At the r2SCAN+rVV10 level, a single lead atom on the (100) face of copper (remark: this method missed its lab check on metal adatoms) shows an adatom binding energy relative to the free atom (negative = bound) of -3.653 eV. At the RPBE level, one adsorbed Mn atom on a (110)-oriented Ta substrate compressed by 3% along both in-plane directions (remark: the same calculation in r2SCAN+rVV10 missed its lab check on metal adatoms) shows an adatom binding energy relative to the free atom (negative = bound) of -3.042 eV. At the rev-vdW-DF2 level, single-atom Si on monolayer h-BN (remark: not checked against measurements) shows an adatom binding energy relative to the free atom (negative = bound) of -0.743 eV. At the RPBE level, a single vanadium atom on the (111) face of rhodium (remark: the same calculation in r2SCAN+rVV10 missed its lab check on metal adatoms) shows an adatom binding energy relative to the free atom (negative = bound) of -4.816 eV. At the r2SCAN+rVV10 level, a single Ga adatom on bare θ-TaN(0001), ending in Ta (remark: this method missed its lab check on metal adatoms; the program warned about an electronic state; the slab's magnetism may be an artefact) shows an adatom binding energy relative to the free atom (negative = bound) of -3.850 eV. At the r2SCAN+rVV10 level, a single Rh adatom on monolayer WS2 (remark: this method missed its lab check on metal adatoms) shows an adatom binding energy relative to the free atom (negative = bound) of -2.668 eV. At the RPBE level, a single gold atom on the (110) face of aluminum (remark: the same calculation in r2SCAN+rVV10 missed its lab check on metal adatoms) shows an adatom binding energy relative to the free atom (negative = bound) of -3.493 eV.